DFT results

DFT (PBEsol) run on Cd2MgSe3 in P3m1 finished: G_Hill = 15.18 GPa, Young's modulus (Voigt–Reuss–Hill average) = 41.39 GPa, c11 = 76.18 GPa, c12 = 40.85 GPa, c13 = 35.70 GPa